r2SCAN+U predicts that Fe1 O6 Sb1 Sn1 (P4$_{2}$nm) has a m$_{h}$ (∥ ab) of 1.6 m0 and a hole effective mass along [001] of 2.1 m0. r2SCAN+U+rVV10 predicts that Cl6 Ir1 Ni1 Rb1 (P312) has a m$_{h}$ (∥ ab) of 6.1 m0 and a hole effective mass along [001] of 11 m0. r2SCAN+rVV10 predicts that Br4 Li1 Na1 Sn1 (Imma) has a hole effective mass along [001] of 0.60 m0, a hole mass along the a-axis of 2.0 m0 and a b-axis hole mass m$_{h}$,b of 2.8 m0. r2SCAN+rVV10 gives C$_{8}$H$_{5}$F$_{3}$O$_{2}$ (P2$_{1}$/c) a hole mass along the a-axis of 0.93 m0. r2SCAN+rVV10 gives PdSnTe3 (C2/m) a hole mass along an axis tilted 9° from [101] of 0.48 m0, a hole mass along an axis tilted 19° from [10−1] of 1.2 m0 and a b-axis hole mass m$_{h}$,b of 1.4 m0. r2SCAN+U+rVV10 gives Br1 Cl2 Mn1 (C2/m) a hole mass along the a-axis of 3.7 m0, a b-axis hole mass m$_{h}$,b of 10 m0 and a hole effective mass perpendicular to the ab plane of 12 m0. r2SCAN+U predicts that Mn3 O8 Zn2 (Pmn2$_{1}$) has a hole mass along the a-axis of 3.1 m0, a hole effective mass along [001] of 5.8 m0 and a b-axis hole mass m$_{h}$,b of 18 m0. r2SCAN+rVV10 predicts that C$_{15}$H$_{10}$F$_{6}$S$_{2}$ (P-1) has a hole mass along an axis tilted 2° from [1−1−1] of 4.3 m0. r2SCAN+rVV10 predicts that aluminum selenide (Al$_{2}$Se$_{3}$) (P3m1) has a m$_{h}$ (∥ ab) of 0.60 m0 and a hole effective mass along [001] of 30 m0. r2SCAN+U+rVV10 predicts that Cr1 F3 In1 (C2/m) has a b-axis hole mass m$_{h}$,b of 0.52 m0, an effective mass of holes at 24° to the bc-plane normal of 3.4 m0 and a hole mass along an axis tilted 14° from [10−1] of 28 m0. DFT (r2SCAN) gives As1 In1 Li2 S4 (Imma) a hole mass along the a-axis of 0.47 m0, a hole effective mass along [001] of 0.82 m0 and a b-axis hole mass m$_{h}$,b of 0.88 m0. r2SCAN+rVV10 predicts that C$_{16}$H$_{16}$CdN$_{6}$O$_{8}$ (P-1) has a hole mass along an axis tilted 11° from [10−1] of 17 m0, a hole mass along an axis tilted 20° from [1−11] of 30 m0 and a hole mass along an axis tilted 20° from [011] of 40 m0. r2SCAN+rVV10 gives Ba4 Br10 Sr1 (I4/m) a m$_{h}$ (∥ ab) of 1.0 m0 and a hole effective mass along [001] of 1.0 m0. DFT (r2SCAN) predicts that As1 F1 Li4 (Cmc2$_{1}$) has a hole mass along the a-axis of 0.22 m0, a hole effective mass along [001] of 1.7 m0 and a b-axis hole mass m$_{h}$,b of 2.4 m0. DFT (r2SCAN) predicts that cesium tetraazidopalladate(II) (Cs$_{2}$Pd(N$_{3}$)$_{4}$) (P2$_{1}$/c) has an effective hole mass along a direction tilted 16° from the c axis of 7.6 m0, a b-axis hole mass m$_{h}$,b of 7.9 m0 and an effective mass of holes at 16° to the bc-plane normal of 19 m0. r2SCAN+rVV10 predicts that Ac2 Br1 N1 O1 (I-4m2) has a m$_{h}$ (∥ ab) of 1.0 m0.